First-principles data

crystal & symmetry & theory & result \\
\hline
Cu$_2$Mg$_3$Y$_4$ & C2/m & r2SCAN & plasma frequency ω$_p$ 2.32 eV; rms electron group velocity at E$_F$ 2.74 ×10⁵ m/s; product of resistivity and mean free path 28.1 ×10⁻¹⁶ Ω m²; smallest principal plasma frequency 2.01 eV; maximum plasma energy ħω_p 2.77 eV; ρλ product along the best axis 22.5 ×10⁻¹⁶ Ω m² \\
TiFeNi6 & P4/mmm & r2SCAN & CIELAB lightness L* 86; redness (a*) -1; colour coordinate b* 2; chroma in the CIE L*a*b* colour space 2 \\